DFT results

- a 2-atom Mn cluster on bare β-Mo2N(001), lowest flat-lying form: DFT-PBEsol shortest Mn-Mn distance within the cluster 2.67 Å, shortest distance to a surface N atom 1.92 Å, net Bader charge on the cluster 0.41 e, net Hirshfeld spin moment on the cluster 7.8 μB, adhesion energy against the free cluster frozen in this shape (positive if bound) 5.77 eV